First-principles data

## free-standing rutile (P42/mnm) TiO2(110) slab with 4 cation layers, 2×1 cell, with 2 NH3 taken up on each face per 38 Å² cell
r²SCAN+rVV10 results
remark: not checked against measurements
interlayer spacing between cation layers 1 and 2 (numbered from the surface, averaged over both faces): 3.243 angstrom
interlayer spacing between cation layers 2 and 3 (numbered from the surface, averaged over both faces): 3.314 angstrom

## a free-standing (100) film of 7 cation layers cut from monoclinic (P21/c) Hf0.5Zr0.5O2, Hf and Zr in alternate planes, bare
r²SCAN+rVV10 results
remark: not checked against measurements
distance between cation planes 1 and 2, counting from the side with the higher vacuum potential: 2.202 angstrom
distance between cation planes 2 and 3, counting from the side with the higher vacuum potential: 2.797 angstrom
distance between cation planes 3 and 4, counting from the side with the higher vacuum potential: 2.246 angstrom
distance between cation planes 4 and 5, counting from the side with the higher vacuum potential: 2.791 angstrom
distance between cation planes 5 and 6, counting from the side with the higher vacuum potential: 2.219 angstrom
distance between cation planes 6 and 7, counting from the side with the higher vacuum potential: 2.736 angstrom

## (11-20)-cut slab of B4 (wurtzite, P63mc) ZnO with 10 cationic layers and vacuum on both sides, at -2% biaxial strain, bare
r²SCAN+rVV10 results
remark: not checked against measurements
interlayer spacing between cation layers 1 and 2 (numbered from the surface, averaged over both faces): 1.402 angstrom
interlayer spacing between cation layers 2 and 3 (numbered from the surface, averaged over both faces): 1.721 angstrom
interlayer spacing between cation layers 3 and 4 (numbered from the surface, averaged over both faces): 1.629 angstrom
interlayer spacing between cation layers 4 and 5 (numbered from the surface, averaged over both faces): 1.670 angstrom
interlayer spacing between cation layers 5 and 6 (numbered from the surface, averaged over both faces): 1.646 angstrom

## isolated slab with 12 metal-atom layers built from bulk Fm-3m HfO2 in the (110) orientation, bare, held to its symmetry
r²SCAN+rVV10 results
remark: not checked against measurements; keeps its phase only while its symmetry is held
interlayer spacing between cation layers 1 and 2 (numbered from the surface, averaged over both faces): 1.376 angstrom
interlayer spacing between cation layers 2 and 3 (numbered from the surface, averaged over both faces): 2.045 angstrom
interlayer spacing between cation layers 3 and 4 (numbered from the surface, averaged over both faces): 1.653 angstrom
interlayer spacing between cation layers 4 and 5 (numbered from the surface, averaged over both faces): 1.859 angstrom
interlayer spacing between cation layers 5 and 6 (numbered from the surface, averaged over both faces): 1.732 angstrom
interlayer spacing between cation layers 6 and 7 (numbered from the surface, averaged over both faces): 1.823 angstrom